Calculated properties

r²SCAN+rVV10 gives a C atom (in C7H9Ru; bonded to 3 C and Ru) of the adsorbed product of the step Ru(EtCp)2 → Ru(EtCp)* + EtCp* on uncovered (0001) face of ruthenium (surface coverage 0.99 nm⁻²) (remark: the product may have lower forms) a C-C bond length (min) of 1.43 angstrom, a max. C-C bond distance of 1.50 angstrom, a C–Ru bond length of 2.31 angstrom and a z − z(top heavy atom of the adsorbate-free surface) of 3.8 angstrom. r²SCAN+rVV10 predicts that a C atom (bonded to 3 C) of intact adsorbed Ru(EtCp)2 on clean c-TaN(100) with a distorted structure (surface coverage 0.65 nm⁻²) (remark: the thin slab distorts; the surface is metastable, as it has a lower form; a lower magnetic state wasn't used; partly dissociated, with a bond stretched by over 18%; a bond of the surface opens) has a C-C bond length (min) of 1.39 angstrom, a max. C-C bond distance of 1.49 angstrom and a z − z(top heavy atom of the adsorbate-free surface) of 2.5 angstrom.